Calculations on the (0001) surface plane of PtCu3 (space group P63/mmc, No. 194) (6.3 Å thick layer) with DFT-r2SCAN yield a γ_surf of 1.6 J/m^2.

Calculations on the (010) surface plane of LaAuS2 (space group C2/m, No. 12) (11.5 Å thick layer) with MACE-MPA-0 (machine-learned potential) yield a γ_surf of 0.5 J/m^2.

With DFT-PBEsol, we obtain for the (100) surface plane of LaPd5Ag2 (space group I4/mmm, No. 139) (6.2 Å thick layer) a γ_surf of 1.4 J/m^2.

With r2SCAN+D3(BJ)+SOC, we obtain for the (11-20) surface plane of La2PdAgGe2 (space group P-6m2, No. 187) (8.8 Å thick layer) (remark: doubtful: it includes the strain energy of another functional's geometry) a γ_surf of 1.4 J/m^2.

With DFT-r2SCAN, we obtain for the (10-10) surface plane of MgCd2Zn3S6 (space group P31m, No. 157) (11.7 Å thick layer) a γ_surf of 0.4 J/m^2.

With DFT-r2SCAN, we obtain for the (010) surface of VWAsP (space group Pmn21) (17.1 Å film) a γ_surf of 2.1 J/m^2.

Calculations on the (010) surface plane of LiAuP2 (space group C2/m, No. 12) (4.8 Å thick layer) with DFT-PBEsol yield a γ_surf of 0.5 J/m^2.

Calculations on the (100) surface of In3Ga2P5 (space group I-4m2) (4.0 Å film) with DFT-r2SCAN yield a γ_surf of 0.6 J/m^2.

Calculations on the (11-20) surface of AgAlSe2 (space group P3m1) (3.7 Å film) with DFT-HSE06 yield a γ_surf of 0.0 J/m^2.

Calculations on the (10-10) surface plane of Ru5Co (space group R32, No. 155) (5.3 Å thick layer) with DFT-r2SCAN (remark: doubtful) yield a γ_surf of 3.2 J/m^2.

Calculations on the (110) surface plane of Ti4TaFe5 (space group P4/mmm, No. 123) (4.2 Å thick layer) with DFT-PBEsol yield a γ_surf of 2.6 J/m^2.

With DFT-r2SCAN, we obtain for the (11-20) surface plane of Ti3Pt2NiSi3 (space group P3m1, No. 156) (8.1 Å thick layer) a γ_surf of 2.3 J/m^2.

With DFT-PBEsol, we obtain for the (010) surface plane of Bi3TeSe3 (space group P21/m, No. 11) (8.1 Å thick layer) a γ_surf of 0.3 J/m^2.

Calculations on the (001) surface plane of HfPdAu2 (space group Pmmn, No. 59) (5.0 Å thick layer) with PET-OMat-S (machine-learned potential) yield a γ_surf of 1.1 J/m^2.

With DFT-HSE06, we obtain for the (101) surface plane of PdTl2 (space group I4/mcm, No. 140) (10.9 Å thick layer) (remark: doubtful: it includes the strain energy of another functional's geometry) a γ_surf of 0.5 J/m^2.

Calculations on the (11-20) surface plane of CdZn3Se2Te2 (space group R3m, No. 160) (8.4 Å thick layer) with vdW-DF3-opt1 (remark: doubtful: it includes the strain energy of another functional's geometry) yield a γ_surf of 0.4 J/m^2.

With HISS, we obtain for the (101) surface plane of TaNb9 (space group P4/mmm, No. 123) (6.4 Å thick layer) (remark: doubtful: it includes the strain energy of another functional's geometry) a γ_surf of 2.7 J/m^2.

With DFT-r2SCAN, we obtain for the (001) surface plane of CaZnO2 (space group Pnma, No. 62) (16.0 Å thick layer) a γ_surf of 1.3 J/m^2.

With r2SCAN+rVV10+SOC, we obtain for the (11-20) surface plane of LiAuC2 (space group P-6m2, No. 187) (13.1 Å thick layer) (remark: doubtful: it includes the strain energy of another functional's geometry) a γ_surf of 0.4 J/m^2.

Calculations on the (11-20) surface plane of BaAuO2 (space group R-3m, No. 166) (10.4 Å thick layer) with SevenNet-0 (machine-learned potential) yield a γ_surf of 0.4 J/m^2.

Calculations on the (100) surface plane of Pt2Pd2Ni5 (space group C2/m, No. 12) (5.2 Å thick layer) with MACE-MPA-0 (machine-learned potential) yield a γ_surf of 1.9 J/m^2.

With DFT-HSE06, we obtain for the (010) surface of Hf2TaNbO8 (space group Cmm2) (10.2 Å film) (remark: doubtful: it includes the strain energy of another functional's geometry) a γ_surf of 0.8 J/m^2.

With DFT-PBEsol, we obtain for the (001) surface plane of AmP (space group Fm-3m, No. 225) (14.0 Å thick layer) a γ_surf of 0.9 J/m^2.

With rigid-ion Morse (force field), we obtain for the (100) surface plane of Ruddlesden-Popper Ba2SnO4 (10.4 Å thick layer) a γ_surf of 1.2 J/m^2.

Calculations on the (11-20) surface plane of Ru2Co2NiAl5 (space group R-3m, No. 166) (6.1 Å thick layer) with DFT-HSE06 (remark: doubtful: it includes the strain energy of another functional's geometry) yield a γ_surf of 2.5 J/m^2.

With DFT-PBEsol, we obtain for the (001) surface of Fe2GeO5 (space group Cmcm) (14.2 Å film) a γ_surf of 0.6 J/m^2.

Calculations on the (110) surface plane of Mn2GaGe (space group I4mm, No. 107) (7.7 Å thick layer) with DFT-HSE06 (remark: doubtful: it includes the strain energy of another functional's geometry) yield a γ_surf of 1.0 J/m^2.

Calculations on the (11-20) surface plane of SrTa2O6 (space group P-31m, No. 162) (7.9 Å thick layer) with HISS (remark: doubtful: it includes the strain energy of another functional's geometry) yield a γ_surf of 1.1 J/m^2.

Calculations on the (100) surface plane of CaRuNiGa2 (space group I-4m2, No. 119) (4.1 Å thick layer) with DFT-PBEsol yield a γ_surf of 1.4 J/m^2.

With r2SCAN+rVV10+SOC, we obtain for the (10-10) surface of Ba2MgSn6 (space group P-3m1) (18.0 Å film) (remark: doubtful: it includes the strain energy of another functional's geometry) a γ_surf of 0.5 J/m^2.

With HISS, we obtain for the (100) surface plane of BaZnTiSe4 (space group P4/nbm, No. 125) (16.3 Å thick layer) (remark: doubtful: it includes the strain energy of another functional's geometry) a γ_surf of 0.2 J/m^2.

With DFT-r2SCAN, we obtain for the (001) surface plane of Mg2InBi (space group Pmmn, No. 59) (10.5 Å thick layer) a γ_surf of 0.3 J/m^2.